Computed values

## Co$_{2}$AlSi, (110) surface slab, ~8 Å thick, indexed on the ordered crystal's axes, outermost Al replaced by Ga
PBEsol+DMFT results
largest lasting moment of a d shell in the paramagnet: 0.368 μB
largest instantaneous moment of a d shell: 1.393 μB
mass enhancement of the quasiparticles: 1.587

## Fe11Si (Cmmm)
PBEsol+DMFT results
largest lasting moment of a d shell in the paramagnet: 2.058 μB
largest instantaneous moment of a d shell: 2.446 μB

## Fe$_{13}$Co$_{2}$Pt (P4/mmm)
PBEsol+DMFT results
largest lasting moment of a d shell in the paramagnet: 2.180 μB
largest instantaneous moment of a d shell: 2.554 μB

## Ta$_{2}$NiAl$_{3}$ (R$\bar{3}$m)
PBEsol+DMFT results
largest lasting moment of a d shell in the paramagnet: 0.050 μB
largest instantaneous moment of a d shell: 0.991 μB
mass enhancement of the quasiparticles: 1.071

## CaNb$_{2}$Ir$_{2}$ (I4/mmm)
PBEsol+DMFT results
largest lasting moment of a d shell in the paramagnet: 0.061 μB
largest instantaneous moment of a d shell: 1.738 μB
mass enhancement of the quasiparticles: 1.069

## CoTeBr (Pmmn)
PBEsol+DMFT results
largest lasting moment of a d shell in the paramagnet: 0.283 μB
largest instantaneous moment of a d shell: 1.407 μB

## NaLiV$_{2}$Se$_{4}$ (C2/m)
PBEsol+DMFT results
largest lasting moment of a d shell in the paramagnet: 0.176 μB
largest instantaneous moment of a d shell: 1.921 μB

## Pt$_{12}$Ni$_{3}$Cu (P4/mmm), Ag$_{\mathrm{Pt}}$ defect (site 3 of 5), doped with 4.17% silver
PBEsol+DMFT results
largest lasting moment of a d shell in the paramagnet: 0.394 μB
largest instantaneous moment of a d shell: 1.029 μB

## FeSbTe (Pnma)
PBEsol+DMFT results
remark: not the ground state
largest lasting moment of a d shell in the paramagnet: 2.327 μB
largest instantaneous moment of a d shell: 2.550 μB

## TaMoSi, (010) surface slab, ~12 Å slab cut parallel to the {100} planes of the tetragonal parent structure
PBEsol+DMFT results
largest lasting moment of a d shell in the paramagnet: 0.313 μB
largest instantaneous moment of a d shell: 1.830 μB
mass enhancement of the quasiparticles: 1.089

## Ti$_{2}$SnPtSe$_{8}$ (C2/m), atomically thin sheet, thickness of 2 layers
PBEsol+DMFT results
largest lasting moment of a d shell in the paramagnet: 0.040 μB
largest instantaneous moment of a d shell: 1.477 μB

## RuAl2 (I4/mmm)
PBEsol+DMFT results
largest lasting moment of a d shell in the paramagnet: 0.000 μB
largest instantaneous moment of a d shell: 1.383 μB

## Cu3Au-type Mn$_{3}$Pt
PBEsol+DMFT results
largest lasting moment of a d shell in the paramagnet: 3.769 μB
largest instantaneous moment of a d shell: 3.886 μB

## L12 Fe$_{3}$Ge
PBEsol+DMFT results
largest lasting moment of a d shell in the paramagnet: 1.745 μB
largest instantaneous moment of a d shell: 2.308 μB

## Cu$_{3}$Nb$_{2}$O$_{8}$ (P$\bar{1}$)
PBEsol+DMFT results
remark: not the ground state
largest lasting moment of a d shell in the paramagnet: 0.926 μB
largest instantaneous moment of a d shell: 0.978 μB

## palmierite-type Ba3Nb2O8 (R-3m), H substituting for O (2-fold site), 1 in 16
PBEsol+DMFT results
largest lasting moment of a d shell in the paramagnet: 0.724 μB
largest instantaneous moment of a d shell: 1.558 μB

## AgNiTe2 (R-3m)
PBEsol+DMFT results
largest lasting moment of a d shell in the paramagnet: 0.157 μB
largest instantaneous moment of a d shell: 1.014 μB

## HfMn$_{4}$In (F$\bar{4}$3m)
PBEsol+DMFT results
largest lasting moment of a d shell in the paramagnet: 2.892 μB
largest instantaneous moment of a d shell: 3.261 μB

## Cr$_{2}$As(0 0 1) surface (P4/nmm), 6.2 Å thick
PBEsol+DMFT results
largest lasting moment of a d shell in the paramagnet: 2.005 μB
largest instantaneous moment of a d shell: 2.727 μB

## D019 Ti$_{3}$In (P6$_{3}$/mmc), Pb$_{\mathrm{In}}$ defect, 1 out of 6
PBEsol+DMFT results
largest lasting moment of a d shell in the paramagnet: 0.235 μB
largest instantaneous moment of a d shell: 1.697 μB

## CrPt$_{7}$ (P$\bar{1}$)
PBEsol+DMFT results
largest lasting moment of a d shell in the paramagnet: 2.623 μB
largest instantaneous moment of a d shell: 3.148 μB

## K$_{2}$NaCrF$_{6}$ (Fm$\bar{3}$m), Sn$_{\mathrm{Cr}}$ defect, 1 out of 4
PBEsol+DMFT results
largest lasting moment of a d shell in the paramagnet: 2.927 μB
largest instantaneous moment of a d shell: 3.007 μB

## Ba$_{3}$RuSb$_{2}$O$_{6}$ (P$\bar{3}$m1)
PBEsol+DMFT results
largest lasting moment of a d shell in the paramagnet: 0.017 μB
largest instantaneous moment of a d shell: 0.987 μB
mass enhancement of the quasiparticles: 1.030

## Zr$_{2}$Ti$_{3}$O$_{5}$ (C2/m)
PBEsol+DMFT results
largest lasting moment of a d shell in the paramagnet: 0.179 μB
largest instantaneous moment of a d shell: 1.502 μB
mass enhancement of the quasiparticles: 1.232